At the DFT (PBEsol) level, tetragonal Mn₂La₃N₃P₂ (space group I4/mmm, #139) (remark: without LO-TO splitting) shows a highest Γ-point phonon frequency of 755 1/cm.